Computed values

Compound, Space group, Case, Method, Result
CoPdNi6, Cmmm, "neutral Co vacancy, 32-atom cell", DFT-r2SCAN, average DOS within approximately ±0.4 eV of the Fermi level 1.067 states/eV per atom; spin polarization P close to the Fermi level -73.54 %; total magnetization of the cell 24.33 Bohr magnetons; maximum local spin moment 2.011 Bohr magnetons
delta-molybdenum mononitride, P6_3mc, "iridium atom occupying a molybdenum lattice site (site 1 of 2), 12.5% Ir doping", DFT-r2SCAN, average DOS within approximately ±0.4 eV of the Fermi level 0.348 states/eV per atom
zirconium titanium nickel silicide (ZrTi2NiSi4), Pm, "neutral zirconium vacancy, supercell size: 32 atoms", r2SCAN+rVV10, average DOS within approximately ±0.4 eV of the Fermi level 0.528 states/eV per atom
Nb-V-Cr compound Nb2VCr, C2, -, DFT-PBEsol, "average DOS within approximately ±0.4 eV of the Fermi level 1.128 states/eV per atom; Voigt–Reuss–Hill shear modulus 36.23 GPa; E_Hill 102.5 GPa; E_mix (ref. V3Cr and Nb3Cr, both Immm) 31.54 meV per atom; Poisson's ratio (Hill) 0.414; aggregate compressional wave velocity V_P 5.543 km s⁻¹"